DFT results

According to r2SCAN, C in dilute solid solution in Hf4N8Zr3 (C2/m, monoclinic) has a ΔH_sol(C on N site) of 0.34 eV, a heat of solution of carbon on the nitrogen sublattice at the solubility limit of 0.34 eV and a volume change per C atom substituting for N of 2.4 Å³.
According to r2SCAN, C in dilute solid solution in HfN4Ti3 (Cmmm, orthorhombic) has a ΔH_sol(C on N site) of -1.36 eV, a heat of solution of carbon on the nitrogen sublattice at the solubility limit of 0.16 eV and a volume change per C atom substituting for N of 1.3 Å³.
According to r2SCAN, C in dilute solid solution in rock salt MnN has a ΔH_sol(C on N site) of 1.07 eV, a heat of solution of carbon on the nitrogen sublattice at the solubility limit of 1.07 eV and a volume change per C atom substituting for N of -1.1 Å³.
According to r2SCAN, a dilute C solute in Zr2GaN (P63/mmc) has a ΔH_sol(C on N site) of -1.81 eV, a heat of solution of carbon on the nitrogen sublattice at the solubility limit of -0.16 eV and a volume change per C atom substituting for N of 3.0 Å³.
At the r2SCAN level, a dilute C solute in ZnTi3N2 (P63/mmc) shows a ΔH_sol(C on N site) of -1.81 eV, a heat of solution of carbon on the nitrogen sublattice at the solubility limit of -0.12 eV and a volume change per C atom substituting for N of 0.9 Å³.
At the r2SCAN level, a dilute C solute in Ti7TaN8 (Fm-3m) shows a ΔH_sol(C on N site) of -0.88 eV, a heat of solution of carbon on the nitrogen sublattice at the solubility limit of 0.10 eV and a volume change per C atom substituting for N of 1.3 Å³.
According to r2SCAN, C in dilute solid solution in NNb3 (Pnma, orthorhombic) has a ΔH_sol(C on N site) of -1.45 eV, a heat of solution of carbon on the nitrogen sublattice at the solubility limit of 0.32 eV and a volume change per C atom substituting for N of 1.4 Å³.